First-principles data

gas-phase dissociation Co(NMe2) → Co + NMe2; r2SCAN-D4//ωB97X-D3(BJ) (remark: not checked against measurements; a ground state's spin is unsure); bond strength (BDE, 0 K) 2.28 eV
non-crystalline In–Ga–Zn oxide with [In]:[Ga]:[Zn] = 1:1:2, In atom (with a share of the trapped electrons; neighbours O at 2.16, 2.19 and 2.20 Å; nearest metal Zn at 2.75 Å; 3.31 Å from the defect) at interstitial H (charge -1; as a hydroxyl; nearest metals Zn at 2.4 Å, Zn at 2.5 Å, Zn at 2.6 Å, In at 2.8 Å and Zn at 3.1 Å); LAK on r2SCAN geometries (remark: such values missed their lab check, which had only other elements; a learned potential made the glass; it may ionize in a larger cell; metals trap two of the electrons, and in HSE06 such forms are almost never as stable as charge +1); indium-115 quadrupolar coupling C_Q -237 MHz; η (EFG) 0.80
an antiparallel bilayer of ZrS2 on H-MoTe2 sliding from AbA BaC to AbA CbA stacking, sites lettered from the bottom, anions in capitals, strained to a common lattice; optB86b-vdW (remark: not checked against measurements; rough, as the gap is nearly or fully closed; sensitive to the choice of valence shells); interlayer binding energy (in AbA CbA stacking) 25.29 meV/Å²; sliding barrier (out of AbA CbA stacking) 28.96 meV per unit cell; sliding barrier per area (out of AbA CbA stacking) 2.608 meV/Å²; sliding energy barrier from AbA BaC stacking 7.55 meV per unit cell; peak interlayer shear stress (out of AbA CbA stacking) 552 MPa
the reaction MoH* → Mo* + H* on Mo(110); harmonic transition-state theory on RPBE//rev-vdW-DF2; 200 °C forward rate constant, log10(k/s⁻¹) 11.7; 300 °C forward rate constant, log10(k/s⁻¹) 12.0; 400 °C forward rate constant, log10(k/s⁻¹) 12.2; log₁₀(k_−1/s⁻¹), reverse step, per site with θ = 1 for each reacting adsorbate, T = 300 °C 10.6